Al(CH3)3* on (CH3)3CN-precovered Mo(110), 2.9 (CH3)3CN nm⁻², 1.75 nm² cell by rev-vdW-DF2 (remark: an adsorbed state may be short-lived) -> shortest adsorbate-to-substrate Al–Mo bond distance 2.73 angstrom, shortest adsorbate-to-substrate C–Mo bond distance 2.46 angstrom, shortest adsorbate-to-substrate H–Mo bond distance 2.14 angstrom, largest Al-C bond length inside the adsorbate 2.06 angstrom